First-principles data

Within r2SCAN+D3(BJ), Al5P2As3 [I-4m2] is found to have a hole mass (harmonic mean over directions) of 0.341 m_e.

Within PBEsol+U, tetragonal ZnPb2HgS4 [P-42m, no. 111] is found to have a hole mass (harmonic mean over directions) of 0.650 m_e.

monoclinic K2CaMg2Te4 [C2/m, no. 12] was studied in PBEsol (remark: doubtful), where its hole mass (harmonic mean over directions) equals 0.618 m_e.

Within PBEsol, FeRhF6 [R-3] (remark: doubtful) is found to have a hole mass (harmonic mean over directions) of 4.290 m_e.

Within r2SCAN+D3(BJ)-ATM, Sr3VPO8 [R3m] is found to have a hole mass (harmonic mean over directions) of 2.471 m_e.

K2CdO2 [I4/mmm] was studied in PBEsol (remark: doubtful), where its hole mass (harmonic mean over directions) equals 2.259 m_e.

monoclinic Rb2LaScS4 [P2/m, no. 10] was studied in r2SCAN, where its hole mass (harmonic mean over directions) equals 0.687 m_e.

Pb5ZnSe2Te4 [P3m1] was studied in PBEsol, where its hole mass (harmonic mean over directions) equals 0.573 m_e.